DFT results

According to HSE12s, Cl1 F1 Hf1 O6 P2 (P3m1) (remark: doubtful: it includes the strain energy of another functional's geometry) has an energy of mixing ΔE_mix (reference states: HfP2O6F2 and HfP2O6Cl2, both in space group P-3m1) of -15.70 meV per atom.